Simulation summary

[rev-vdW-DF2] substitutional H at the Ru site 2.2 Å below the Ru/Si-terminated (110) surface of CsCl-type RuSi, H displaced to one side of the vacant site, energy includes forming the vacancy (remark: this method missed its lab check on pure metals): E_f(H_Ru) with μ_H = ½ E(H₂, g) and μ_Ru from bulk Ru = 2.46 eV, solute segregation energy (zero at the corresponding site 4.2 Å deep, negative where this site is more stable) = -0.29 eV
[BEEF-vdW on rescaled rev-vdW-DF2 geometries] single Mg dopant replacing a host atom 2.3 Å under the Ru(10-11) surface (remark: the same calculation in rev-vdW-DF2 missed its lab check on pure metals): E_sub (Mg replacing Ru, solid Mg and Ru as references) = 0.63 eV, solute segregation energy (zero at the corresponding site 4.4 Å deep, negative where this site is more stable) = 0.09 eV
[BEEF-vdW on rescaled rev-vdW-DF2 geometries] substitutional Zr at the Mo site 1.2 Å below the Si-terminated (10-11) surface of hexagonal MoSi₂ (remark: the same calculation in rev-vdW-DF2 missed its lab check on pure metals): E_sub (Zr replacing Mo, solid Zr and Mo as references) = -0.37 eV, solute segregation energy (zero at the corresponding site 4.6 Å deep, negative where this site is more stable) = -0.63 eV
[r2SCAN+rVV10 on rescaled rev-vdW-DF2 geometries] S_Zr defect 1.1 Å beneath the Si-terminated (021) surface of ZrSi₂, cell axes ordered c < a < b, S displaced from the lattice site after relaxation (remark: the same calculation in rev-vdW-DF2 missed its lab check on pure metals; metastable, as the impurity lies lower away from the site): E_sub (S from H₂S(g) − H₂(g), Zr to Zr(s)) = 2.76 eV, solute segregation energy (zero at the corresponding site 4.6 Å deep, negative where this site is more stable) = -1.61 eV
[RPBE on rescaled rev-vdW-DF2 geometries] Nb in place of one Ti atom 0.2 Å below the TiN(100) surface (remark: the same calculation in rev-vdW-DF2 missed its lab check on pure metals): E_sub (Nb replacing Ti, solid Nb and Ti as references) = 1.22 eV
[r2SCAN] Ga on Ru's site in amorphous Ru80P20, mean over sites (remark: not checked against measurements; a learned potential made the glass): formation energy of the substitutional atom, bulk Ga and Ru references = -0.68 eV
[RPBE on rescaled rev-vdW-DF2 geometries] Ir substituting for one Rh atom at a depth of 2.3 Å in Al/Rh-terminated RhAl(110) (remark: the same calculation in rev-vdW-DF2 missed its lab check on pure metals): E_sub (Ir replacing Rh, solid Ir and Rh as references) = 0.28 eV
[RPBE on r2SCAN geometries] substitutional Zn on the Ru site in amorphous Ru₇₂B₂₈, mean of the per-site values (remark: not checked against measurements; a learned potential made the glass): formation energy of the substitutional atom, bulk Zn and Ru references = 0.05 eV
[r2SCAN] substitutional Y on the W site in amorphous Ru₄₆W₂₈N₂₆, mean of the per-site values (remark: not checked against measurements; a learned potential made the glass; only 2 sites gave a value): formation energy of the substitutional atom, bulk Y and W references = -1.45 eV
[BEEF-vdW on rescaled rev-vdW-DF2 geometries] Ta in place of one Mo atom in the top plane of the Mo(111) surface (remark: the same calculation in rev-vdW-DF2 missed its lab check on pure metals): E_sub (Ta replacing Mo, solid Ta and Mo as references) = -0.08 eV, solute segregation energy (zero at the corresponding site 5.2 Å deep, negative where this site is more stable) = 0.29 eV
[PBEsol on r2SCAN geometries] substitutional V on the W site in amorphous WSi₂, mean of the per-site values (remark: not checked against measurements; a learned potential made the glass): formation energy of the substitutional atom, bulk V and W references = -0.70 eV
[BEEF-vdW on rescaled rev-vdW-DF2 geometries] single H dopant replacing a host atom 1.8 Å under the Ir(100) surface, H displaced to one side of the vacant site, energy includes forming the vacancy (remark: the same calculation in rev-vdW-DF2 missed its lab check on pure metals; the real surface reconstructs, unlike this one; metastable, as the impurity lies lower away from the site): E_f(H_Ir) with μ_H = ½ E(H₂, g) and μ_Ir from bulk Ir = 1.94 eV, solute segregation energy (zero at the corresponding site 3.8 Å deep, negative where this site is more stable) = -0.26 eV